Computed values

* Hf on Ga's site near the interface of amorphous Al2O3 on β-Ga2O3(-201), 2.3 Å into β-Ga2O3 from interface 1: HISS (remark: one site in one model; shallow levels aren't counted) stable charge across the gap of β-Ga2O3 1 e